DFT results

optB86b-vdW predicts that As replacing N (AsN) (2-fold site) in orthorhombic Rb₂PtC₄N₄ (Imma) (1 out of 16) has a calculated maximum bandgap in the neighbourhood of the Fermi energy of 2.325 eV and a calculated electronic gap between occupied and empty levels of 2.325 eV.
r²SCAN predicts that the monoclinic Zr₃Au₂Zn₄(001) surface (C2/m) (14.0 Å slab) has a mean density of states in a window of roughly ±0.2 eV centred on EF of 0.650 states/eV per atom.